Calculated properties

| formula | space group | theory | remark | net spin moment [μB per atom] |
|---|---|---|---|---|
| α-YPS | - | DFT (r2SCAN) | - | 0.00 |
| Sr21Gd2O24 | P2/m | DFT (r2SCAN) | the magnetic order is undecided | 0.30 |
| Mg3Hf5O13 | P1 | DFT (r2SCAN) | - | 0.00 |
| Na6VO4(O2)2 | P21/m | hybrid DFT (HSE06) | the magnetic order is undecided | 0.07 |
| Sr2GeNbO6 | Fm-3m | DFT (r2SCAN) | - | 0.00 |
| Sr16UW7O40 | P1 | r2SCANh | - | 0.00 |
| ZrPt2 | Pnma | DFT (r2SCAN) | - | 0.00 |
| HfTiC | P63/mmc | DFT-PBEsol | - | 0.00 |